{"compound": "cubic PdIn", "space_group": "#221", "system": "+3% equibiaxial strain in (111), other strain components zero", "method": "PBEsol", "theoretical energy gap [eV]": 0.00, "experiment": "unstrained PdIn (B2, Pm-3m): band gap 0 eV (a metal, no gap)"}
{"compound": "Y2LuHf3Ir6", "space_group": "Immm", "method": "r²SCAN+SOC", "theoretical energy gap [eV]": 0.00}
{"compound": "hexagonal YZnIn", "space_group": "#189", "method": "PBEsol", "theoretical energy gap [eV]": 0.00}
{"compound": "tetragonal ZrSiS4", "space_group": "#141", "system": "P = 2 GPa", "method": "evGW0@r²SCAN", "theoretical energy gap [eV]": 2.79}
{"compound": "tetragonal PtAl4Ga", "space_group": "#123", "system": "lattice fixed to that of PtAl4Si", "method": "HSE06", "theoretical energy gap [eV]": 0.00}
{"compound": "trigonal Ba3OS2", "space_group": "#164", "system": "17% unlike-species pairs, P3m1 ordering", "method": "r²SCAN0", "theoretical energy gap [eV]": 3.93}
{"compound": "trigonal HfTiPtS6", "space_group": "#156", "method": "vdW-DF3-opt2", "remark": "doubtful: the gap is so narrow that the bands may be crossed or inverted", "theoretical energy gap [eV]": 0.13}
{"compound": "V5Ge3", "space_group": "P63/mcm", "system": "-2% uniaxial strain along [1-100]", "method": "PBEsol", "theoretical energy gap [eV]": 0.00, "experiment": "unstrained V5Ge3 (I4/mcm): band gap 0 eV (metallic, no gap)"}
{"compound": "tetragonal LiY2Cu2", "space_group": "#127", "system": "P = 4 GPa", "method": "HSE06", "theoretical energy gap [eV]": 0.00}
{"compound": "rhombohedral ScCuAl4Ge2", "space_group": "#166", "system": "under +1.2% shear between [0001] and [11-20]", "method": "vdW-DF2", "theoretical energy gap [eV]": 0.00}
{"compound": "tetragonal TaMoCo6", "space_group": "#107", "method": "r2SCAN", "theoretical energy gap [eV]": 0.00}
{"compound": "cubic Cs2InBiBr6", "space_group": "#225", "system": "-1% equibiaxial strain in (001)", "method": "TPSS", "theoretical energy gap [eV]": 0.82}
{"compound": "PtAg6", "space_group": "I4/mmm", "system": "on the lattice of NiAg6", "method": "HISS", "theoretical energy gap [eV]": 0.00}
{"compound": "cubic SiC2N4", "space_group": "#224", "system": "+3.6% equibiaxial strain in (111)", "method": "r2SCAN", "theoretical energy gap [eV]": 4.62}
{"compound": "KNbS3", "space_group": "Amm2", "method": "revM06", "remark": "doubtful: the step to a band edge, which was taken from another method's bands, may not hold here", "theoretical energy gap [eV]": 2.02}
{"compound": "Cr6InP", "space_group": "Pm-3", "method": "HSE06", "theoretical energy gap [eV]": 0.00}
{"compound": "monoclinic NaSr2Fe2N3", "space_group": "#9", "method": "HSE06", "theoretical energy gap [eV]": 1.68}
{"compound": "trigonal ordered Ba0.5Sr0.5LiSb", "space_group": "#164", "method": "HSE06", "theoretical energy gap [eV]": 1.22}
{"compound": "hexagonal NiAuCu3In", "space_group": "#187", "method": "LAK", "theoretical energy gap [eV]": 0.00}
{"compound": "tetragonal BaCu2S2", "space_group": "#139", "system": "under +1.8% shear between [001] and [100]", "method": "PBE0", "theoretical energy gap [eV]": 1.54, "experiment": "unstrained BaCu2S2 (phase not stated): band gap 2.3 eV"}
{"compound": "CoNi", "space_group": "R-3m", "method": "SCAN", "theoretical energy gap [eV]": 0.00}
{"compound": "pyrite PtN2", "system": "under uniaxial strain of +1% in the [001] direction", "method": "HSE06", "theoretical energy gap [eV]": 2.57}
{"compound": "Ca2NiPdO6", "space_group": "R3", "method": "r²SCAN-L", "theoretical energy gap [eV]": 1.15}
{"compound": "monoclinic Pt3Si", "system": "-3% equibiaxial strain in (100)", "method": "r2SCAN", "theoretical energy gap [eV]": 0.00}